Relaxed structures from a DFT study of Mg on Hf's site next to Zr on Hf's site in HfO2 (P21/c)

They can include metastable forms, forms that only their symmetry keeps from distorting, and reference structures, such as a clean host or a free molecule. Many lattices were held, and may come from another functional. Learned potentials proposed many of the starting structures, and made any amorphous part.

A supercell with the defect (46 Hf, 1 Mg, 96 O and 1 Zr atoms, charge -2), relaxed in r2SCAN:
144
Lattice="-4.2489 10.3633 -5.2169 4.2489 10.3633 5.2169 11.0918 -5.1816 -5.2374" pbc="T T T"
Mg 7.802 5.335 -8.869
O 6.119 6.528 -7.92
O 6.619 3.8 -7.718
O 6.679 9.036 -7.734
O 8.483 0.874 -7.046
O 3.355 6.04 -7.027
O 8.498 6.06 -6.983
O 8.481 11.246 -7.036
Hf 5.129 4.981 -6.788
Hf 5.095 10.133 -6.76
Hf 7.311 7.518 -6.354
Hf 7.295 2.377 -6.336
Hf 2.19 7.544 -6.308
O 8.996 -1.695 -6.034
O 9.018 3.444 -6.029
O 3.916 3.467 -6.036
O -1.191 8.629 -6.041
O 3.909 8.636 -6.032
O 9.025 8.651 -6.042
O 10.753 -3.848 -5.438
O 5.735 1.258 -5.35
O 10.844 1.262 -5.35
O 0.635 6.417 -5.339
O 5.734 6.435 -5.325
O 10.858 6.446 -5.343
O 0.634 11.599 -5.345
O 5.733 11.625 -5.347
O 10.844 11.615 -5.348
O 6.233 3.929 -5.114
O 1.117 9.099 -5.112
O 6.219 9.116 -5.121
O 8.047 1.715 -4.418
O 2.937 6.904 -4.41
O 8.035 6.919 -4.405
O -2.211 12.096 -4.427
O 2.937 12.081 -4.421
O 8.056 12.089 -4.427
Hf 4.661 2.815 -4.151
Hf 9.765 2.808 -4.15
Hf 9.765 7.983 -4.155
Hf 9.805 13.212 -4.15
Hf 9.811 -2.432 -4.14
Hf -0.471 8.011 -4.118
Hf 4.665 7.989 -4.145
Zr -0.535 13.132 -4.136
Hf 4.651 13.169 -4.143
Hf 6.89 0.206 -3.705
Hf 11.975 0.223 -3.717
Hf 1.753 5.396 -3.695
Hf 6.869 5.403 -3.709
Hf 11.984 5.397 -3.717
Hf 1.755 10.57 -3.698
Hf 6.882 10.588 -3.721
Hf 11.986 10.581 -3.719
Hf 6.871 15.765 -3.703
O 8.599 -0.887 -3.423
O 3.479 4.314 -3.425
O 8.588 4.315 -3.429
O -1.584 9.469 -3.395
O 3.491 9.499 -3.428
O 8.593 9.495 -3.432
O 3.468 14.672 -3.427
O 8.569 14.672 -3.433
O 5.31 1.333 -2.737
O 10.411 1.334 -2.738
O 0.187 6.517 -2.72
O 5.301 6.518 -2.723
O 10.402 6.51 -2.74
O 0.213 11.686 -2.712
O 5.312 11.699 -2.74
O 10.413 11.672 -2.749
O 5.29 16.879 -2.733
O 5.793 -1.343 -2.506
O 0.67 3.843 -2.497
O 5.791 3.847 -2.508
O 10.898 3.846 -2.512
O 0.735 9.026 -2.493
O 5.799 9.026 -2.509
O 10.901 9.018 -2.514
O 0.677 14.221 -2.479
O 5.778 14.211 -2.505
O 2.513 0.864 -1.824
O 7.619 0.862 -1.808
O 7.611 6.044 -1.806
O 2.504 6.056 -1.805
O 12.713 6.052 -1.828
O 2.526 11.247 -1.813
O 7.618 11.23 -1.815
O 2.494 16.415 -1.808
Hf -0.934 10.145 -1.554
Hf 4.223 -0.225 -1.53
Hf -0.894 4.955 -1.515
Hf 4.22 4.958 -1.523
Hf 9.337 4.966 -1.536
Hf 4.231 10.149 -1.536
Hf 9.341 10.147 -1.542
Hf -0.892 15.332 -1.516
Hf 4.208 15.333 -1.527
Hf 1.312 2.335 -1.055
Hf 6.431 2.371 -1.094
Hf 11.559 2.379 -1.095
Hf 1.322 7.564 -1.091
Hf 6.435 7.552 -1.094
Hf 11.561 7.556 -1.099
Hf 1.321 12.733 -1.09
Hf 6.454 12.748 -1.1
Hf 1.308 17.952 -1.075
O 3.034 3.468 -0.833
O 8.156 3.457 -0.823
O 13.243 3.49 -0.818
O 3.054 8.647 -0.812
O 8.156 8.637 -0.824
O 3.045 13.825 -0.806
O 4.863 6.438 -0.114
O 9.974 6.44 -0.128
O 4.882 11.62 -0.132
O 0.244 3.943 0.113
O 5.363 3.926 0.096
O 10.461 3.931 0.101
O 0.242 9.104 0.116
O 5.365 9.106 0.098
O 10.463 9.11 0.1
O 0.251 14.287 0.118
O 5.363 14.279 0.111
O 0.226 19.466 0.075
O 2.067 6.914 0.807
O 7.178 6.898 0.799
O 12.282 6.909 0.796
O 2.082 12.074 0.8
O 7.195 12.085 0.79
O 2.072 17.255 0.797
Hf 3.787 7.999 1.087
Hf 8.902 7.985 1.073
Hf 3.798 13.168 1.087
Hf 5.988 5.39 1.523
Hf 6.012 10.582 1.507
O 2.615 4.349 1.8
O 2.61 9.493 1.804
O 7.733 9.492 1.784
O 2.609 14.663 1.804
O 4.431 6.53 2.498
O 4.45 11.684 2.465
O 4.937 9.038 2.698
Hf 3.374 10.162 3.722
